Simulation summary

When LuNi4B (P6/mmm) is calculated with TASK (remark: not checked against measurements), the S_F, summed over both spins is 20.7 Å⁻², the average Fermi velocity is 4.64 ×10⁵ m/s and the Fermi-level DOS per atom is 0.360 states/(eV atom).

When AlB2-type B2V (P6/mmm, No. 191) is calculated with r²SCAN with spin–orbit coupling (remark: not checked against measurements), the S_F, summed over both spins is 42.1 Å⁻², the average Fermi velocity is 5.64 ×10⁵ m/s and the Fermi-level DOS per atom is 0.403 states/(eV atom).

When β-AlLi is calculated with TASK (remark: not checked against measurements), the S_F, summed over both spins is 2.76 Å⁻², the average Fermi velocity is 4.48 ×10⁵ m/s and the Fermi-level DOS per atom is 0.0819 states/(eV atom).

We ran TASK on PdAl (P213) (remark: not checked against measurements) and found that its S_F, summed over both spins is 16.6 Å⁻², its average Fermi velocity is 7.15 ×10⁵ m/s and its Fermi-level DOS per atom is 0.233 states/(eV atom).

When δ-Al3Ni2 is calculated with GGA-PBEsol (remark: not checked against measurements), the S_F, summed over both spins is 22.7 Å⁻², the average Fermi velocity is 7.93 ×10⁵ m/s and the Fermi-level DOS per atom is 0.269 states/(eV atom).

We ran RPBE on fluorite-type Ga2Pt (remark: not checked against measurements) and found that its S_F, summed over both spins is 36.6 Å⁻², its average Fermi velocity is 10.5 ×10⁵ m/s and its Fermi-level DOS per atom is 0.433 states/(eV atom).

We ran TASK on AuGaLi2 (F-43m, No. 216) (remark: not checked against measurements) and found that its S_F, summed over both spins is 33.8 Å⁻², its average Fermi velocity is 12.0 ×10⁵ m/s and its Fermi-level DOS per atom is 0.267 states/(eV atom).

When AlZr2 (I4/mcm, No. 140) is calculated with r2SCAN meta-GGA (remark: not checked against measurements), the S_F, summed over both spins is 23.8 Å⁻², the average Fermi velocity is 3.74 ×10⁵ m/s and the Fermi-level DOS per atom is 0.918 states/(eV atom).